Calculated properties

1. Fe<sub>5</sub>Co<sub>4</sub> (I4/mmm): EAM (force field) softest optical mode frequency at q = 0 (negative if unstable) 76.02 1/cm
2. CoPt<sub>2</sub>Ni (R-3m): EAM (force field) softest optical mode frequency at q = 0 (negative if unstable) 53.57 1/cm
3. CdGaAsS (R3m): PET-MAD-S 1.6 (machine-learned potential) softest optical mode frequency at q = 0 (negative if unstable) 51.58 1/cm
4. Ni<sub>2</sub>Cu<sub>2</sub>Al<sub>3</sub> (R3m): PET-OMat-S (machine-learned potential) softest optical mode frequency at q = 0 (negative if unstable) 62.20 1/cm
5. Zr<sub>3</sub>NbN<sub>3</sub> (Cmcm): PET-OMat-S (machine-learned potential) softest optical mode frequency at q = 0 (negative if unstable) 117.0 1/cm
6. Cs<sub>2</sub>NaFeH<sub>6</sub> (P-3m1): PET-OMat-S (machine-learned potential) softest optical mode frequency at q = 0 (negative if unstable) 58.65 1/cm
7. Mg<sub>6</sub>CuZn (I4/mmm): PBEsol softest optical mode frequency at q = 0 (negative if unstable) 58.47 1/cm
8. VSiTe (P4/nmm): rVV10 softest optical mode frequency at q = 0 (negative if unstable) 70.82 1/cm
9. BaCuPS<sub>4</sub> (I-4): PET-OMat-S (machine-learned potential) softest optical mode frequency at q = 0 (negative if unstable) 37.08 1/cm
10. BeCd<sub>2</sub>ZnS<sub>4</sub> (R3m): PBEsol softest optical mode frequency at q = 0 (negative if unstable) 33.79 1/cm, average high-frequency dielectric constant 6.087, polarization-averaged long-wavelength refractive index 2.467
11. La6GeTe3S2 (C2/m): SevenNet-l3i5 (machine-learned potential) softest optical mode frequency at q = 0 (negative if unstable) 58.61 1/cm
12. Ti<sub>2</sub>CO (I4<sub>1</sub>/amd): MACE-MPA-0 (machine-learned potential) softest optical mode frequency at q = 0 (negative if unstable) 212.4 1/cm
13. CaYRh<sub>4</sub>Sn<sub>2</sub> (P-6m2): PBEsol softest optical mode frequency at q = 0 (negative if unstable) 56.87 1/cm
14. YSc<sub>2</sub>Sb<sub>3</sub> (I4/mmm): PBEsol softest optical mode frequency at q = 0 (negative if unstable) 56.12 1/cm
15. Sc<sub>6</sub>Ru<sub>5</sub>Ge (Immm): SevenNet-0 (machine-learned potential) softest optical mode frequency at q = 0 (negative if unstable) 60.76 1/cm
16. RhSn<sub>2</sub> (Fm-3m): MACE-MPA-0 (machine-learned potential) softest optical mode frequency at q = 0 (negative if unstable) 125.4 1/cm
17. ordered InP<sub>0.25</sub>As<sub>0.25</sub>Sb<sub>0.5</sub> (P3m1): PBEsol softest optical mode frequency at q = 0 (negative if unstable) 26.70 1/cm
18. PtCu<sub>6</sub> (R-3): PET-OMAD-S (machine-learned potential) softest optical mode frequency at q = 0 (negative if unstable) 114.2 1/cm
19. Pb<sub>6</sub>S<sub>5</sub> (C2/m): PBEsol softest optical mode frequency at q = 0 (negative if unstable) 31.22 1/cm
20. Au<sub>5</sub>Ag<sub>4</sub>In<sub>2</sub> (Pbam): SevenNet-l3i5 (machine-learned potential) softest optical mode frequency at q = 0 (negative if unstable) 16.15 1/cm
21. AgCu3In (P-1): PBEsol softest optical mode frequency at q = 0 (negative if unstable) 64.66 1/cm
22. Ta<sub>2</sub>Pt (I4/mcm): EAM (force field) softest optical mode frequency at q = 0 (negative if unstable) 51.89 1/cm
23. Y3CuAl3Si2 (P-62m): PBEsol softest optical mode frequency at q = 0 (negative if unstable) 125.9 1/cm
24. BaMgS<sub>2</sub> (Pnma): PBEsol softest optical mode frequency at q = 0 (negative if unstable) 25.62 1/cm